[v2-sregTM] Pt3Ag(11-20) slab (space group R-3m), film 6.9 angstroms in thickness: average DOS within approximately ±0.2 eV of the Fermi level = 1.213 states/eV per atom
[r2SCAN+rVV10] Sc2HfNiCu2Al3(0 1 0) slab (space group Amm2), film 6.0 angstroms in thickness: average DOS within approximately ±0.2 eV of the Fermi level = 0.920 states/eV per atom
[r2SCAN meta-GGA] Mg3Sc3Pd2Au(10-10) slab (space group P-62m), film 6.2 angstroms in thickness: average DOS within approximately ±0.2 eV of the Fermi level = 0.858 states/eV per atom
[HSE06 hybrid DFT] Y3AuZn2 (space group P-3m1): average DOS within approximately ±0.2 eV of the Fermi level = 0.554 states/eV per atom
[DFT (PBEsol)] NiAl5(11-20) slab (space group P-3m1), film 5.6 angstroms in thickness: average DOS within approximately ±0.2 eV of the Fermi level = 0.449 states/eV per atom
[rev-vdW-DF2] AgCuAl3 (space group I4mm): average DOS within approximately ±0.2 eV of the Fermi level = 0.334 states/eV per atom
[r2SCAN meta-GGA] Y2Pt2Sn(1 0 0) slab (space group P4/mbm), film 7.6 angstroms in thickness: average DOS within approximately ±0.2 eV of the Fermi level = 0.551 states/eV per atom
[r2SCAN+SOC] MgY2Ag (space group P4/mmm): average DOS within approximately ±0.2 eV of the Fermi level = 0.909 states/eV per atom, average Fermi velocity = 3.344 10⁵ m/s